Compound; System; Theory; Remark; Zn 1s binding energy shift without final-state effects, relative to the Zn average in the defect-free film [eV]; Initial-state zinc 1s core-electron binding energy minus that of the same atom without the defect [eV]
amorphous indium zinc oxide with an atomic In:Zn ratio of 1:1; "Zn atom (bonded to 4 O; 3.39 Å from the defect) at an O vacancy (charge +2; the missing O was bonded to 4 In; nearest metals In at 2.6 Å, In at 2.7 Å, In at 2.7 Å, In at 2.8 Å and Zn at 3.4 Å)"; DFT-r2SCAN; "not checked against measurements; a learned potential made the glass; includes a lasting rearrangement of the glass; without the cell's charged background, about 0.2 eV higher per unit of positive charge; with the core hole its sign may differ"; -0.25; 0.09
amorphous gallium zinc oxide with an atomic Ga:Zn ratio of 2:1; "Zn atom (bonded to 4 O; 2.57 Å from the defect) at interstitial H (charge -1; as a hydroxyl; nearest metals Ga at 2.4 Å, Zn at 2.6 Å, Zn at 2.7 Å, Zn at 3.1 Å and Ga at 3.2 Å)"; DFT-r2SCAN; "not checked against measurements; a learned potential made the glass; metals trap two of the electrons; without the cell's charged background, about 0.2 eV higher per unit of positive charge; with the core hole its sign may differ"; -0.19; 0.25